r²SCAN molecular dynamics run on clean (100) surface of Si0.5Ge0.5 with a p(2×2) arrangement of buckled dimers, one impact of a neutral 25 eV Ar atom, incidence ⊥ surface, Ge 0.68 Å off the incident axis at depth 4.4 Å, Si 1.25 Å off it at depth 5.8 Å, slab T = 0 K, depth from the top host atom (+ below, − above) (remark: one trajectory, not a mean) finished: potential energy change at 1.2 fs = -0.04 eV, potential energy change at 7.1 fs = 0.01 eV, potential energy change at 13 fs = 0.29 eV, potential energy change at 19 fs = 1.13 eV, potential energy change at 25.1 fs = 2.71 eV, potential energy change at 31.5 fs = 4.25 eV
r²SCAN molecular dynamics run on initially clean Cu(111) with 9.1 F atoms added per nm², recoil ejection of CuF from the surface, kick along the outward normal to the group CuF as a whole with ligands that it shared with its neighbours, which has 9 Cu-Cu, 1 Cu-F and 2 F-Cu bonds to the surface and whose Cu lies 1.33 Å below the highest atom, 0.66 nm² cell at 0 K, one trajectory after a recoil of 6.213 eV (remark: may be off, as the trajectory didn't conserve energy well) finished: potential energy change at 14.7 fs = 0.80 eV, potential energy change at 29.21 fs = 1.29 eV, potential energy change at 46.89 fs = 2.15 eV, potential energy change at 64.09 fs = 2.79 eV, potential energy change at 85.97 fs = 3.61 eV, potential energy change at 112.09 fs = 3.83 eV
r²SCAN molecular dynamics run on Si(100)-(2×1), with one H on each dimer atom, then modified (H replaced by Br: 6.8 per nm²), recoil ejection of Br from the surface, kick along the outward normal to the Br atom, which has 1 Br-Si bond to the surface and is outermost, 1.18 nm² cell at 0 K, one trajectory after a recoil of 4.862 eV finished: potential energy change at 16.17 fs = 0.81 eV, potential energy change at 34.9 fs = 1.82 eV, potential energy change at 53.61 fs = 2.70 eV, potential energy change at 81.43 fs = 3.60 eV, potential energy change at 121.18 fs = 3.83 eV
r²SCAN molecular dynamics run on pristine Pt(111), one impact of a neutral 6.8 eV Xe atom, incidence angle 30° from the surface normal, impact parameters 0.92 and 1.86 Å to two top-layer Pt atoms, slab at 0 K, depth measured from the topmost host atom, positive inward (remark: one trajectory, not a mean) finished: potential energy change at 119.8 fs = 3.69 eV, potential energy change at 161.8 fs = 2.74 eV, potential energy change at 197.8 fs = 2.41 eV, potential energy change at 233.8 fs = 2.79 eV, potential energy change at 269.8 fs = 2.64 eV, potential energy change at 305.8 fs = 2.17 eV
r²SCAN molecular dynamics run on pristine W(110), one impact of a neutral 15 eV Ar atom, perpendicular impact on a slab at 0 K, lateral offsets of 0.87 Å from an uppermost W and 0.84 Å from W lying 2.1 Å below the top, depth positive below the highest host atom (remark: one trajectory, not a mean) finished: potential energy change at 47.9 fs = 4.85 eV, potential energy change at 59.5 fs = 3.67 eV, potential energy change at 80 fs = 3.88 eV, potential energy change at 89.8 fs = 3.53 eV, potential energy change at 99.5 fs = 3.40 eV, potential energy change at 118.8 fs = 4.01 eV
r²SCAN molecular dynamics run on rearranged form of amorphous Si3N4 with NH2 and NH, one impact of a neutral 35 eV Ar atom, incident along the normal, aimed at a point 0.1 Å from the middle of the widest gap between the top atoms, on a line that passes 1.87 Å from H 2.1 Å below the top and 0.54 Å from N 3.1 Å below the top, slab at 0 K, depths below the host's highest atom, negative above it (remark: the total energy wasn't well conserved; one trajectory, not a mean; a learned potential made the glass) finished: potential energy change at 1 fs = -0.04 eV, potential energy change at 6 fs = 0.02 eV, potential energy change at 11 fs = 0.69 eV, potential energy change at 16.1 fs = 4.60 eV, potential energy change at 22 fs = 12.25 eV, potential energy change at 31.1 fs = 12.53 eV
r²SCAN molecular dynamics run on aminated monoclinic HfO2(001), with 3.8 bridging NH2 and 3.8 bridging OH per nm², recoil ejection of OH from the surface, single trajectory, recoil energy 8.422 eV, whole OH group kicked along the outward surface normal, 2 O–Hf bonds to the surface, group's O atom 1.69 Å below the topmost atom, 1.06 nm² cell, 0 K finished: potential energy change at 5.57 fs = 0.70 eV, potential energy change at 11.5 fs = 2.07 eV, potential energy change at 18.05 fs = 3.29 eV, potential energy change at 24.18 fs = 4.23 eV, potential energy change at 32.19 fs = 5.11 eV, potential energy change at 41.8 fs = 5.59 eV
r²SCAN molecular dynamics run on rearranged form of amorphous SiO2 with F, one impact of a neutral 25 eV Ar atom, incident along the normal, on a line that passes 0.81 Å from F at the top and 1.47 Å from Si 1.3 Å below the top, slab at 0 K, depths below the host's highest atom, negative above it (remark: the total energy wasn't well conserved; one trajectory, not a mean; a learned potential made the glass) finished: potential energy change at 1.2 fs = 0.00 eV, potential energy change at 7.1 fs = 0.13 eV, potential energy change at 13.1 fs = 1.67 eV, potential energy change at 19.6 fs = 7.44 eV, potential energy change at 21.1 fs = 8.11 eV, potential energy change at 27.9 fs = 5.06 eV
r²SCAN molecular dynamics run on pristine Mo(211), recoil ejection of Mo from the surface, outermost Mo atom (8 Mo–Mo bonds to the surface) given a recoil energy of 7.444 eV along the outward normal, 0.97 nm² cell, 0 K, single trajectory finished: potential energy change at 160.73 fs = 6.52 eV, potential energy change at 208.73 fs = 6.73 eV
r²SCAN molecular dynamics run on initially bare TiN(100), then modified (N replaced by O: 1.4 per nm²), recoil ejection of TiO from the surface, kick along the outward normal to the group TiO as a whole with ligands that it shared with its neighbours, which has 4 Ti-N and 4 O-Ti bonds to the surface and whose Ti lies 0.20 Å below the highest atom, 0.71 nm² cell at 0 K, one trajectory after a recoil of 11.17 eV finished: potential energy change at 9.22 fs = 1.31 eV, potential energy change at 19.4 fs = 3.06 eV, potential energy change at 30.78 fs = 5.07 eV, potential energy change at 44.48 fs = 6.49 eV, potential energy change at 60.38 fs = 7.82 eV, potential energy change at 82.83 fs = 8.75 eV
r²SCAN molecular dynamics run on bare MgO(100), recoil ejection of O from the surface, kick along the outward normal to the O atom, which has 5 O-Mg bonds to the surface and is outermost, 1.41 nm² cell at 0 K, one trajectory after a recoil of 11.16 eV finished: potential energy change at 4.7 fs = 0.79 eV, potential energy change at 9.7 fs = 2.56 eV, potential energy change at 14.36 fs = 4.28 eV, potential energy change at 20.94 fs = 6.10 eV, potential energy change at 29.06 fs = 7.61 eV, potential energy change at 37.31 fs = 8.62 eV
r²SCAN molecular dynamics run on monolayer of MoS2, one impact of a neutral 25 eV He atom, incident along the normal, aimed at a point 0.1 Å from the highest Mo atom, on a line that passes 1.77 Å from S at the top and 1.80 Å from S at the top, slab at 0 K, depths below the host's highest atom, negative above it (remark: one trajectory, not a mean) finished: potential energy change at 0.4 fs = 0.05 eV, potential energy change at 2.3 fs = 0.34 eV, potential energy change at 4.2 fs = 1.55 eV, potential energy change at 6.1 fs = 4.86 eV, potential energy change at 8.3 fs = 9.52 eV, potential energy change at 10.2 fs = 24.01 eV
r²SCAN molecular dynamics run on graphite(0001) slab, one impact of a neutral 36 eV Ar atom, normal incidence, impact parameters 0.70 and 0.72 Å to two top-layer C atoms, slab at 0 K, depth measured from the topmost host atom, positive inward (remark: one trajectory, not a mean) finished: potential energy change at 1 fs = -0.02 eV, potential energy change at 5.9 fs = 0.31 eV, potential energy change at 10.9 fs = 3.00 eV, potential energy change at 16.4 fs = 12.40 eV, potential energy change at 19 fs = 16.78 eV, potential energy change at 25.4 fs = 19.23 eV